DFT results

r2SCAN gives neutral V_{Pd} (11-fold site) in triclinic Pd8As2P (space group P-1, No. 2) (33-atom host supercell, chemical potentials taken from the elemental phases) a defect formation enthalpy ΔH_f of 0.41 eV.